Computed values

| Crystal | System | Method | Remark | Shortest pseudocubic lattice parameter [Å] | Intermediate pseudo-cubic cell parameter [Å] | Longest pseudocubic lattice constant [Å] |
|---|---|---|---|---|---|---|
| m-phase HfO2 (P21/c) containing lanthanum at 6.25% and niobium at 6.25% of all cations | epitaxial constraint: polar phase (001), biaxial strain 0%, orientation of lowest energy for this phase, 1 SQS, Hf28La2Nb2O64 | r²SCAN | not checked against measurements | 5.070 | 5.276 | 5.304 |